First-principles data

When atomic Si on Rh(111) is calculated with rev-vdW-DF2, the shortest bond from adsorbate Si to surface Rh is 2.31 Å.
When H loss from adsorbed Mo(NH3)Br2 to give Mo(NH2)Br2* and H* on β-Mo2N(001) with Mo/N termination is calculated with r²SCAN+rVV10//rev-vdW-DF2 (remark: the same calculation in rev-vdW-DF2 missed its lab check; the barrier may be too low, as DFT didn't follow the whole path), the activation barrier from the adsorbed reactant is 1.16 eV.
We ran r²SCAN on an O atom (bonded to 4 In; 3.86 Å from the defect) at an O vacancy holding two H (charge 0; as two H on metals; the missing O was bonded to 4 In; nearest metals In at 1.8 Å, In at 2.4 Å, In at 2.5 Å, In at 3.1 Å and In at 3.7 Å) in amorphous In2O3 (remark: such values missed their lab check; a learned potential made the glass) and found that its quadrupole coupling C_Q of ¹⁷O is -1.28 MHz and its field-gradient asymmetry η is 0.68.
When an O atom (bonded to C and Al; accepting an H bond from O) of intact adsorbed AlMe2(OiPr) on alpha-quartz SiO2(0001) bearing 9.7 geminal silanol groups per square nanometer (coverage 0.70 per nm²) is calculated with r²SCAN ΔSCF on r²SCAN+rVV10 geometries (remark: its lab check passed, but had no case like this), the core-level O 1s binding energy (from the vacuum level of the adsorbate-free surface, calibrated to one measured line) is 536.56 eV, the core-level O 1s binding-energy shift (relative to the substrate's own line) is -1.45 eV, the initial-state part of the O 1s shift (relative to the substrate's own line) is -1.25 eV and the final-state (screening) part of the O 1s shift (relative to the substrate's own line) is -0.20 eV.